Computed values

## Fe2BeSi in Fm-3m, non-spin-polarized
DFT (r2SCAN) results
E_f: -0.13 eV atom⁻¹

## BaNi2F6 in Fm-3m
r2SCAN+U results
E_f: -2.93 eV atom⁻¹